{"formula": "amorphous In-Ga-O with In:Ga = 3:1", "case": "O atom (bonded to 3 In and 1 Ga; 2.34 Å from the defect) at an O vacancy (charge +2; the missing O was bonded to 3 In and 1 Ga; nearest metals In at 2.1 Å, In at 2.2 Å, In at 2.6 Å, Ga at 2.6 Å and In at 3.6 Å)", "xc": "DFT-r2SCAN", "remark": "such values missed their lab check; a learned potential made the glass", "¹⁷O NMR quadrupolar coupling parameter C_Q [MHz]": 3.57, "electric field gradient asymmetry parameter": 0.77}
{"formula": "amorphous Ga-Zn-O with Ga:Zn = 5:1", "case": "O atom (bonded to 2 Ga and 2 Zn; to 2 Ga and 1 Zn without the defect; 2.62 Å from the defect) at an O vacancy holding two H (charge 0; as two H on metals; the missing O was bonded to 3 Ga; nearest metals Ga at 1.7 Å, Ga at 1.9 Å, Ga at 2.1 Å, Zn at 2.9 Å and Ga at 3.0 Å)", "xc": "LAK on r2SCAN geometries", "remark": "such values missed their lab check; a learned potential made the glass", "¹⁷O NMR quadrupolar coupling parameter C_Q [MHz]": 2.13}